First-principles data

With optB88-vdW//rev-vdW-DF2, we obtain for the reaction Ru(C2H5)Cp(CO)2* → RuCp(CO)2* + C2H5* on Ru(0001) precovered with 5.0 O per nm² (1.59 nm² cell) (remark: the same calculation in rev-vdW-DF2 missed its lab check on clean surfaces' barriers) an activation energy from the adsorbed reactant of 0.82 eV, a TS energy vs. gas-phase reactant of -1.28 eV and a change in transition-state energy from the clean surface, with both energies relative to the gas of 0.88 eV.
With rev-vdW-DF2, we obtain for the dissociation of adsorbed BHCl$_2$ into adsorbed BHCl and Cl on Mo(111) (remark: this method missed its lab check; a reactant or product has no intact minimum; further bonds break past the saddle) an activation energy from the adsorbed reactant of 0.11 eV and a TS energy vs. gas-phase reactant of -2.40 eV.